Relaxed structures from a DFT study of B on C's site next to Sn on C's site in C (Fd-3m)

They can include metastable forms, forms that only their symmetry keeps from distorting, and reference structures, such as a clean host or a free molecule. Many lattices were held, and may come from another functional. Learned potentials proposed many of the starting structures, and made any amorphous part.

A supercell with the defect (1 B, 214 C and 1 Sn atoms, net moment 1 μB), relaxed in HSE06:
216
Lattice="0 0 10.6793 0 -10.6793 0 10.6793 0 0" pbc="T T T"
C 0.442 -10.235 0.443
C 4.009 -10.232 0.445
C 7.564 -10.233 0.443
C 2.224 -8.464 0.446
C 5.803 -8.473 0.448
C 9.319 -8.48 0.442
C 0.378 -6.74 0.419
C 7.563 -6.679 0.445
C 5.795 -4.893 0.446
C 9.334 -4.896 0.443
C 0.381 -3.051 0.404
C 7.565 -3.112 0.443
C 4.07 -3.048 0.419
C 2.227 -1.324 0.443
C 5.81 -1.31 0.441
C 9.322 -1.312 0.442
C 4.053 -6.723 0.472
Sn 2.188 -4.858 0.481
C 6.683 -9.353 1.336
C 10.228 -9.351 1.335
C 3.118 -9.35 1.338
C 1.334 -7.583 1.335
C 4.933 -7.603 1.339
C 8.445 -7.576 1.336
C 6.68 -5.788 1.338
C 10.206 -5.804 1.337
C 4.913 -4.004 1.335
C 8.45 -4.004 1.335
C 3.135 -2.196 1.337
C 6.681 -2.219 1.334
C 10.194 -2.184 1.328
C 1.334 -0.44 1.335
C 4.907 -0.435 1.336
C 8.445 -0.435 1.334
C 3.297 -5.967 1.539
B 1.067 -3.737 1.602
C 2.226 -10.235 2.228
C 5.792 -10.234 2.228
C 9.341 -10.234 2.226
C 0.442 -8.462 2.227
C 4.014 -8.473 2.236
C 7.565 -8.462 2.228
C 5.803 -6.684 2.236
C 9.331 -6.688 2.226
C 7.565 -4.896 2.228
C 5.793 -3.112 2.227
C 9.329 -3.11 2.229
C 0.44 -1.319 2.229
C 4.018 -1.321 2.225
C 7.565 -1.332 2.226
C 2.251 -6.74 2.291
C 0.381 -4.935 2.288
C 4.07 -4.92 2.291
C 2.265 -3.051 2.288
C 1.335 -9.351 3.121
C 4.902 -9.352 3.121
C 8.455 -9.347 3.116
C 6.682 -7.572 3.121
C 10.232 -7.571 3.116
C 1.332 -5.804 3.143
C 8.448 -5.79 3.12
C 3.135 -4.002 3.143
C 6.681 -4.005 3.12
C 4.901 -2.223 3.116
C 8.45 -2.221 3.118
C 3.12 -0.439 3.12
C 6.677 -0.445 3.116
C 10.231 -0.44 3.118
C 3.118 -7.612 3.162
C 4.943 -5.787 3.162
C 10.194 -4.011 3.155
C 1.342 -2.184 3.155
C 0.443 -10.234 4.008
C 4.01 -10.236 4.01
C 7.566 -10.236 4.006
C 2.228 -8.48 4.029
C 5.788 -8.458 4.009
C 9.343 -8.459 4.005
C 0.444 -6.688 4.018
C 4.015 -6.685 4.026
C 7.566 -6.68 4.01
C 2.227 -4.897 4.015
C 5.81 -4.898 4.029
C 9.322 -4.898 4.027
C 0.44 -3.11 4.02
C 4.018 -3.114 4.018
C 7.565 -3.113 4.008
C 2.228 -1.312 4.027
C 5.789 -1.334 4.005
C 9.344 -1.334 4.005
C 3.117 -9.354 4.906
C 6.676 -9.346 4.896
C 10.233 -9.347 4.894
C 1.334 -7.576 4.904
C 4.901 -7.57 4.905
C 8.454 -7.568 4.894
C 3.119 -5.789 4.902
C 6.685 -5.786 4.906
C 10.229 -5.79 4.9
C 1.334 -4.004 4.899
C 4.907 -4.003 4.904
C 8.445 -4.005 4.904
C 3.12 -2.219 4.9
C 6.677 -2.223 4.894
C 10.231 -2.221 4.899
C 1.336 -0.435 4.904
C 4.899 -0.445 4.894
C 8.455 -0.445 4.894
C 2.226 -10.233 5.785
C 5.787 -10.234 5.785
C 9.343 -10.236 5.783
C 0.442 -8.462 5.784
C 4.008 -8.458 5.789
C 7.564 -8.456 5.785
C 2.225 -6.679 5.786
C 5.788 -6.678 5.789
C 9.339 -6.68 5.783
C 0.442 -4.896 5.784
C 4.009 -4.894 5.786
C 7.564 -4.896 5.785
C 2.226 -3.112 5.784
C 5.792 -3.111 5.784
C 9.341 -3.113 5.784
C 0.443 -1.332 5.784
C 4.01 -1.329 5.783
C 7.566 -1.334 5.783
C 1.334 -9.352 6.666
C 4.896 -9.343 6.676
C 8.453 -9.346 6.672
C 3.115 -7.569 6.673
C 6.673 -7.566 6.676
C 10.228 -7.572 6.667
C 1.331 -5.788 6.669
C 4.899 -5.785 6.673
C 8.443 -5.786 6.664
C 3.118 -4.001 6.669
C 6.683 -4.003 6.666
C 10.228 -4.005 6.668
C 1.335 -2.219 6.668
C 4.902 -2.218 6.667
C 8.455 -2.223 6.672
C 3.117 -0.433 6.664
C 6.676 -0.443 6.672
C 10.233 -0.445 6.672
C 2.222 -8.473 7.546
C 0.434 -6.684 7.545
C 5.803 -4.891 7.546
C 9.319 -4.898 7.539
C 4.014 -3.103 7.545
C 2.228 -1.31 7.539
C 0.442 -10.234 7.557
C 4.008 -10.23 7.561
C 7.564 -10.234 7.562
C 5.784 -8.454 7.565
C 9.34 -8.458 7.561
C 4.004 -6.674 7.563
C 7.56 -6.678 7.561
C 2.224 -4.893 7.554
C 0.442 -3.112 7.556
C 7.565 -3.111 7.557
C 5.788 -1.33 7.561
C 9.343 -1.334 7.56
C 10.228 -9.352 8.447
C 3.115 -9.345 8.45
C 1.331 -7.603 8.416
C 8.444 -7.57 8.448
C 3.11 -5.78 8.444
C 6.676 -5.785 8.45
C 10.187 -5.787 8.406
C 1.334 -4.004 8.436
C 4.933 -4 8.416
C 8.445 -4.003 8.442
C 3.118 -2.178 8.406
C 6.682 -2.218 8.447
C 10.232 -2.223 8.448
C 1.334 -0.435 8.442
C 4.901 -0.434 8.448
C 6.673 -9.343 8.452
C 4.893 -7.562 8.456
C 8.454 -0.445 8.45
C 2.225 -10.232 9.34
C 5.788 -10.23 9.341
C 9.339 -10.235 9.339
C 0.434 -8.473 9.335
C 4.004 -8.455 9.344
C 7.56 -8.458 9.341
C 2.197 -6.723 9.295
C 5.786 -6.674 9.344
C 9.323 -6.685 9.334
C 0.378 -4.92 9.279
C 4.053 -4.867 9.295
C 7.562 -4.894 9.34
C 5.803 -3.103 9.335
C 9.33 -3.114 9.33
C 2.251 -3.048 9.279
C 0.444 -1.321 9.33
C 4.015 -1.314 9.333
C 7.566 -1.329 9.339
C 1.13 -5.967 10.051
C 3.297 -3.8 10.051
C 8.443 -9.354 10.232
C 1.331 -9.35 10.23
C 4.899 -9.345 10.234
C 3.11 -7.575 10.238
C 6.676 -7.569 10.234
C 10.187 -7.612 10.231
C 4.905 -5.78 10.238
C 8.447 -5.788 10.23
C 6.68 -4.001 10.23
C 10.206 -4.002 10.214
C 1.332 -2.197 10.214
C 4.943 -2.178 10.231
C 8.448 -2.219 10.229
C 3.119 -0.437 10.23
C 6.685 -0.433 10.232
C 10.229 -0.439 10.229
